- rhombohedral In₇P₂As₃Sb₂ (R3m): PET-OMAD-S+D3(BJ) (machine-learned potential) bulk modulus B_0 56 GPa
- rhombohedral barium strontium scandium oxide Ba₂SrSc₄O₉ (R-3m): r2SCAN ΔH_f -3.51 eV/atom
- tetragonal ordered Hg₀.₂Cd₀.₈Se (I-4): HSE06 (remark: without LO-TO splitting) top zone-centre optical mode 186 cm-1
- monoclinic potassium lithium platinum oxide K₂Li₂PtO₄ (C2/m), uniaxial strain ∥ [001]: +0.5%: MACE-MPA-0 (machine-learned potential) (remark: without LO-TO splitting) top zone-centre optical mode 643 cm-1
- tetragonal barium strontium bismuth fluoride BaSrBiF (P4/nmm): r2SCAN+D3(BJ) (remark: doubtful) ε_∞ (isotropic average) 6.555, polarization-averaged long-wavelength refractive index 2.560
- Ca2Pd3Ag (R-3m): MACE-MPA-0 (machine-learned potential) mean atomic volume 20.1 Å3/atom
- trigonal yttrium indium tungsten oxide YInW₂O₈ (P-3m1): PET-MAD-S 1.6 (machine-learned potential) mean atomic volume 19.3 Å3/atom
- tetragonal ordered Hf₀.₅Zr₀.₅NbGe (I4mm): r2SCAN computed band-gap energy 0.00 eV